First-principles data

Tl₂CdSnSe₄ (#121) by r2SCAN+rVV10 → min. optical phonon freq. 25 cm^-1, max. Gamma-point phonon frequency (incl. LO/TO splitting) 249 cm^-1, frequency ω for in-phase motion of thallium and its periodic copies 44 cm^-1
KZnAs (#194) by r2SCAN+rVV10 → min. optical phonon freq. 51 cm^-1, max. Gamma-point phonon frequency (incl. LO/TO splitting) 272 cm^-1, frequency ω for in-phase motion of potassium and its periodic copies 115.5 cm^-1
Tl₂CdGeTe₄ (#121) by r2SCAN+rVV10 → min. optical phonon freq. 27 cm^-1, max. Gamma-point phonon frequency (incl. LO/TO splitting) 225 cm^-1, frequency ω for in-phase motion of thallium and its periodic copies 41 cm^-1
KZnSb (#194) by r2SCAN+rVV10 → min. optical phonon freq. 42 cm^-1, max. Gamma-point phonon frequency (incl. LO/TO splitting) 229 cm^-1, frequency ω for in-phase motion of potassium and its periodic copies 106.9 cm^-1